Calculations on LiHg2O2 (space group C2/m) with HSE06 yield a calculated band gap of 1.98 eV. With B3LYP, we obtain for B1 FRb a calculated band gap of 7.66 eV. Experiment gives FRb (Fm-3m) a band gap of 10.4 eV. With HSE06, we obtain for Ba2IrTaS6 (space group P-3m1) a calculated band gap of 1.71 eV. With r2SCAN+U+rVV10, we obtain for Cl₆MnNb (space group P312) a calculated band gap of 0.50 eV. Calculations on SrCu2SiSe4 (space group Ama2) with HSE06 yield a calculated band gap of 2.40 eV. Calculations on Bi₄OSe₂ (space group R3̄m) with HSE06 yield a calculated band gap of 0.00 eV. With HSE06, we obtain for Cu₂O₅S (space group Fddd) a calculated band gap of 3.71 eV. Calculations on Cl₄I₄O₆S₂ (space group P1̄) with HSE06 yield a calculated band gap of 2.84 eV. With r2SCAN+rVV10, we obtain for P₃ScSr₃ (space group R3c) a calculated band gap of 1.44 eV. With r2SCAN+U, we obtain for K2FeSiO4 (space group Pc) a calculated band gap of 2.69 eV. Calculations on CuLuTe₂ (space group P3m1) with HSE06 yield a calculated band gap of 1.21 eV. With an optimally tuned hybrid with spin-orbit coupling, we obtain for Ba2ZnWO6 (space group Fm-3m) a calculated band gap of 4.90 eV.